DFT results

We ran HSE06 hybrid DFT on zircon-type CrHoO4 and found that its energy of formation is -2.6 eV per atom.

When In2DyLaO6 in Pmn21 is calculated with r²SCAN+rVV10, the energy of formation is -2.9 eV per atom.

We ran r2SCAN meta-GGA on Ti2HfGe in Cmcm and found that its energy of formation is -0.6 eV per atom.

We ran r²SCAN+rVV10 on GaSiTe in R-3m and found that its energy of formation is -0.3 eV per atom.